r²SCAN+rVV10 predicts that the Pb (110)/single-layer WS2 junction has a unrelaxed work of separation of 0.396 J/m², a spacing of 3.075 Å, a work function of the contact of 3.744 eV and a change of vacuum level on adding the sheet of 0.493 eV.